Simulation summary

- one N atom replacing one O atom in a-InGaZnO4 cooled at a rate of 270 K ps⁻¹, fourfold O site in the pristine host, with Ga at 1.89 Å and Zn at 2.04, 2.04 and 2.10 Å: r2SCAN meta-GGA (remark: a learned potential made the glass; not checked against measurements, and a related check on crystals missed; a single hole may be bound too weakly; one site in one model; may include the glass's own relaxation) (+/0) charge transition level below the CBM 0.41 eV, (0/−) charge transition level below the CBM 0.46 eV, (+/0) charge transition level above the VBM 0.92 eV, (0/−) charge transition level above the VBM 0.87 eV